Simulation summary

Q: What does r2SCAN+rVV10 give for LaMnAs(100) surface (space group P4/nmm, #129) (10.0 Å thick layer)?
A: The DOS within ~0.2 eV of EF is 0.653 states/eV per atom, the near-EF spin polarization is -27.98 % and the maximum local spin moment is 3.186 Bohr magnetons.

Q: What does PBE give for a (0001) film of Pt₂Rh (~14 Å thick ({111} of the parent cubic lattice), outermost Pt replaced by Ni)?
A: The mean nearest-neighbor separation is 2.613 Å, the height difference Δz between the highest and lowest atoms is 10.80 Å and the nearest-neighbor distance between a substituted site and the rest of the film is 2.532 Å.